Calculated properties

Within PBEsol, the magnesium mercury sulfide MgHg5S6 (C222, no. 21) (remark: doubtful) is found to have a formation energy of -0.38 eV per atom.

Within rev-vdW-DF2, TaNb5C3S6 (Cm) (remark: doubtful: it includes the strain energy of another functional's geometry) is found to have a formation energy of -1.06 eV per atom.

KCoAu3C6N6 (P312) was studied in PBEsol (remark: doubtful: the run may have ended in a false, metastable or unconverged electronic or spin state), where its formation energy equals 0.24 eV per atom.

Within optB86b-vdW, V4WC4N (R-3m, no. 166) is found to have a formation energy of -0.52 eV per atom.